DFT results

At the HSE06 on r2SCAN geometries level, bulk GaAs (F-43m) in which 3.12% of the gallium sites are occupied by aluminum (impurity density 6.9×10²⁰ cm⁻³) (periodically repeated neutral dopants, lattice constants fixed at the undoped r2SCAN values, no SOC) (remark: not checked against measurements) shows a doped-to-undoped conduction band velocity ratio at the filling level for one electron per dopant, corrected for supercell band folding of 0.99, a spectral weight of the unfolded conduction band at the hypothetical EF for n = N_dopant of 99 %, an Al-projected weight of the conduction band at the EF expected for one electron per dopant of 0.8 % and a host CB weight on the substitution site before doping (at EF for one electron per dopant) of 1.9 %.
According to LAK on r2SCAN geometries, bulk InAs (F-43m) in which 1.56% of the indium sites are occupied by thallium (impurity density 2.8×10²⁰ cm⁻³) (periodic doping, neutral charge state, lattice vectors held at pristine r2SCAN+rVV10 values, SOC off) (remark: not checked against measurements) has a doped-to-undoped conduction band velocity ratio at the filling level for one electron per dopant, corrected for supercell band folding of 0.98, a spectral weight of the unfolded conduction band at the hypothetical EF for n = N_dopant of 97 %, a Tl-projected weight of the conduction band at the EF expected for one electron per dopant of 6.5 % and a host CB weight on the substitution site before doping (at EF for one electron per dopant) of 0.9 %.
According to HSE06 on r2SCAN geometries, InP (F-43m) with Ga on 6.25% of the In sites (1.2×10²¹ cm⁻³) (periodic array of neutral dopants, at the undoped r2SCAN+rVV10 lattice, no spin-orbit coupling) (remark: not checked against measurements) has a doped-to-undoped conduction band velocity ratio at the filling level for one electron per dopant, corrected for supercell band folding of 1, a spectral weight of the unfolded conduction band at the hypothetical EF for n = N_dopant of 96 %, a Ga-projected weight of the conduction band at the EF expected for one electron per dopant of 4.9 % and a host CB weight on the substitution site before doping (at EF for one electron per dopant) of 3.5 %.
According to TASK on r2SCAN geometries, GaAs (F-43m) with Tl on 3.12% of the Ga sites (6.9×10²⁰ cm⁻³) (periodic array of neutral dopants, at the undoped r2SCAN lattice, no spin-orbit coupling) (remark: not checked against measurements) has a doped-to-undoped conduction band velocity ratio at the filling level for one electron per dopant, corrected for supercell band folding of 0.98, a spectral weight of the unfolded conduction band at the hypothetical EF for n = N_dopant of 92 %, a Tl-projected weight of the conduction band at the EF expected for one electron per dopant of 6.8 % and a host CB weight on the substitution site before doping (at EF for one electron per dopant) of 1.9 %.
At the TASK on r2SCAN geometries level, bulk AlSb (F-43m) in which 1.56% of the antimony sites are occupied by silicon (impurity density 2.7×10²⁰ cm⁻³) (periodic doping, neutral charge state, lattice vectors held at pristine r2SCAN+rVV10 values, SOC off) (remark: not checked against measurements) shows a Fermi-surface band velocity as a fraction of the undoped band's, corrected for folding by the dopant superlattice of 0.99, a spectral weight of the unfolded band at the Fermi surface of 98 %, a proportion of the band's wavefunction weight on Si sites at E = EF of 1.7 % and a projected weight of the undoped band on the atom to be replaced, at the Fermi surface of 1.4 %.
At the LAK on r2SCAN+rVV10 geometries level, O-substituted 2H-MoSe2 (P63/mmc, 2.08% of Se replaced, N_O = 6.7×10²⁰ cm⁻³) (layered bulk, periodic dopants (q = 0), undoped r2SCAN+rVV10 cell, w/o SOC) (remark: not checked against measurements) shows a doped-to-undoped conduction band velocity ratio at the filling level for one electron per dopant, corrected for supercell band folding of 0.92, a spectral weight of the unfolded conduction band at the hypothetical EF for n = N_dopant of 87 %, an O-projected weight of the conduction band at the EF expected for one electron per dopant of 0.6 % and a host CB weight on the substitution site before doping (at EF for one electron per dopant) of 0.5 %.
At the HSE06 on r2SCAN geometries level, tellurium-doped SnO2 (space group P42/mnm) with 4.17% of the tin substituted (1.1×10²¹ dopant atoms/cm³) (periodically repeated neutral dopants, lattice constants fixed at the undoped r2SCAN values, no SOC) (remark: not checked against measurements) shows a doped-to-undoped conduction band velocity ratio at the filling level for one electron per dopant, corrected for supercell band folding of 0.92, a spectral weight of the unfolded conduction band at the hypothetical EF for n = N_dopant of 83 %, a Te-projected weight of the conduction band at the EF expected for one electron per dopant of 2.5 % and a host CB weight on the substitution site before doping (at EF for one electron per dopant) of 2.3 %.
At the HSE06 on r2SCAN geometries level, Cu-substituted ZnSe (F-43m, Zn-site dopant fraction 6.25%, dopant concentration 1.4×10²¹ cm⁻³) (periodically repeated neutral dopants, lattice constants fixed at the undoped r2SCAN values, no SOC) (remark: not checked against measurements; the mass is rough, as the band is strongly mixed) shows a Fermi-surface band velocity as a fraction of the undoped band's, corrected for folding by the dopant superlattice of 0.96.
At the LAK on r2SCAN geometries level, bulk ZnTe (F-43m) in which 3.12% of the tellurium sites are occupied by antimony (impurity density 5.6×10²⁰ cm⁻³) (periodic doping, neutral charge state, lattice vectors held at pristine r2SCAN+rVV10 values, SOC off) (remark: not checked against measurements) shows a Fermi-surface band velocity as a fraction of the undoped band's, corrected for folding by the dopant superlattice of 0.98, a spectral weight of the unfolded band at the Fermi surface of 73 %, a proportion of the band's wavefunction weight on Sb sites at E = EF of 16 % and a projected weight of the undoped band on the atom to be replaced, at the Fermi surface of 2.6 %.
According to TASK on r2SCAN+rVV10 geometries, Fe-substituted 2H-WSe2 (P63/mmc, 4.17% of W replaced, N_Fe = 6.7×10²⁰ cm⁻³) (bulk layered structure, periodic neutral dopants, host r2SCAN+rVV10 lattice, Wyckoff site symmetry -6m2, SOC off) (remark: not checked against measurements; another form is close in energy, and other methods may prefer it) has a doped-to-undoped conduction band velocity ratio at the filling level for one electron per dopant, corrected for supercell band folding of 0.93, a spectral weight of the unfolded conduction band at the hypothetical EF for n = N_dopant of 78 %, a Fe-projected weight of the conduction band at the EF expected for one electron per dopant of 11 % and a host CB weight on the substitution site before doping (at EF for one electron per dopant) of 3.2 %.
According to r2SCAN, GaAlAs2 (P-4m2) with Cd on 6.25% of the Al sites (6.8×10²⁰ cm⁻³) (ordered alloy, periodic array of neutral dopants, at the undoped r2SCAN lattice, no spin-orbit coupling) (remark: not checked against measurements) has a Fermi-surface band velocity as a fraction of the undoped band's, corrected for folding by the dopant superlattice of 0.95, a spectral weight of the unfolded band at the Fermi surface of 82 %, a proportion of the band's wavefunction weight on Cd sites at E = EF of 4.5 % and a projected weight of the undoped band on the atom to be replaced, at the Fermi surface of 0.5 %.
At the r2SCAN level, Ge-substituted GaSb (F-43m, Sb-site dopant fraction 6.25%, dopant concentration 1.1×10²¹ cm⁻³) (periodic doping, neutral charge state, lattice vectors held at pristine r2SCAN+rVV10 values, SOC off) (remark: not checked against measurements) shows a Fermi-surface band velocity as a fraction of the undoped band's, corrected for folding by the dopant superlattice of 1, a spectral weight of the unfolded band at the Fermi surface of 97 %, a proportion of the band's wavefunction weight on Ge sites at E = EF of 4.7 % and a projected weight of the undoped band on the atom to be replaced, at the Fermi surface of 4.7 %.